Benchmark for Cs2TiF6 (Fm-3m)

Lattice constant a: calculated: DFT-HSE06 9.156 Å; DFT-r2SCAN 9.034 Å | expt.: 8.96 Å (cubic, X-ray diffraction)